DFT results

compound, symmetry, case, theory, remark, result
CaCN₂ (calcium carbodiimide), R3̄m, "substitutional O on the N site, under the most favorable growth conditions for the defect", r2SCAN with HSE06 band edges, further charges may be stable, formation energy with Fermi level at valence band top (charge +1) -0.10 eV; formation energy with Fermi level at valence band top (charge 0) 2.86 eV; formation energy with Fermi level at valence band top (charge -1) 5.84 eV
X2-lutetium monosilicate, C2/c, Lu interstitial, HSE06 hybrid DFT, -, transition level above valence band (0/-1) 5.96 eV; transition level below conduction band (0/-1) 0.29 eV
BaCu, P63/mmc, "(0001) surface, ending in Ba over 2 Cu", r2SCAN+rVV10, -, cleavage energy 39.9 meV/Å²; tensile surface stress averaged over directions 0.1 N/m
Cs₂PdBi₂(110) surface, Cmcm, "terminated by Cs over Bi and Cs, from the bulk band edges", HSE06 hybrid DFT, -, electron affinity 1.7 eV